Simulation summary

MoCrPt$_6$ (P4/mmm, tetragonal), +1% biaxial strain parallel to (100) by DFT (r2SCAN) → volume 15.3 Å³ per atom